Computed values

Calculations on triclinic BaAg2SnTeS3 (P1, #1) with r2SCAN and r2SCAN+rVV10 yield a high-frequency dielectric constant of 6.88, an ε_ionic of 9.17, a RI of 2.62, a n_max − n_min of 0.288, a sub-bandgap reflectance of 0.201 and an electronic polarisability of 33.9 Å³ per formula unit. Calculations on rhombohedral Y3Ag3TiS8 (R-3m, #166) with HSE06 hybrid DFT yield a high-frequency dielectric constant of 6.61, a RI of 2.57, a n_max − n_min of 0.149, a sub-bandgap reflectance of 0.193 and an electronic polarisability of 51.7 Å³ per formula unit. Calculations on rhombohedral CuAlP2Se6 (R3, #146) with HSE06 hybrid DFT yield a high-frequency dielectric constant of 7.24, a RI of 2.69, a n_max − n_min of 0.701, a sub-bandgap reflectance of 0.210 and an electronic polarisability of 37.1 Å³ per formula unit. Calculations on Ag2In2TeSe3 (C2) with r2SCAN and r2SCAN+rVV10 yield a high-frequency dielectric constant of 8.81, an ε_ionic of 2.86, a RI of 2.97, a n_max − n_min of 0.057, a sub-bandgap reflectance of 0.246 and an electronic polarisability of 40.0 Å³ per formula unit. Calculations on tetragonal Sr4GeSe5 (I4, #79) with r2SCAN and r2SCAN+rVV10 yield a high-frequency dielectric constant of 5.78, a RI of 2.40, a n_max − n_min of 0.104, a sub-bandgap reflectance of 0.170, an electronic polarisability of 42.9 Å³ per formula unit and a highest polar LO phonon frequency of 220 cm-1. With HSE06 hybrid DFT, we obtain for Sr4GeS5 (I4) a high-frequency dielectric constant of 5.04, a RI of 2.25, a n_max − n_min of 0.088, a sub-bandgap reflectance of 0.147 and an electronic polarisability of 36.0 Å³ per formula unit. Calculations on MgAl2Te2Se2 (P1) with r2SCAN and r2SCAN+rVV10 yield a high-frequency dielectric constant of 5.70, an ε_ionic of 2.39, a RI of 2.39, a n_max − n_min of 0.069, a sub-bandgap reflectance of 0.168 and an electronic polarisability of 29.2 Å³ per formula unit. Calculations on tetragonal SnVO4 (I4_1md, #109) with HSE06 hybrid DFT yield a high-frequency dielectric constant of 5.41, a RI of 2.33, a n_max − n_min of 0.051, a sub-bandgap reflectance of 0.159 and an electronic polarisability of 9.35 Å³ per formula unit.